{"formula": "MgZnSe2", "sg": "R-3m, no. 166", "xc": "PBEsol", "remark": "doubtful: the gap is so narrow that the bands may be inverted", "directionally averaged hole effective mass (harmonic mean) [m0]": 0.528}
{"formula": "rock-salt SrTe", "sg": "Fm-3m", "case": "-1.2% biaxial strain in the (110) plane", "xc": "LDA", "directionally averaged hole effective mass (harmonic mean) [m0]": 0.301, "E(ε) − E(0) [meV atom⁻¹]": 2.490, "average in-plane stress (tensile positive) [GPa]": -0.975}